SCAN gives neutral v_Ge (site 1 of 6) in SiGe (space group P3m1, trigonal) (36 atoms per supercell) a calculated energy gap between occupied and unoccupied states of 0.000 eV. r2SCAN0 gives neutral Liᵢ in LiO (space group P-62m, hexagonal) (36 atoms per supercell) a calculated energy gap between occupied and unoccupied states of 0.000 eV, a total spin magnetic moment of the cell of 1 Bohr magnetons and a maximum spin magnetic moment on a single atom of 0.194 Bohr magnetons.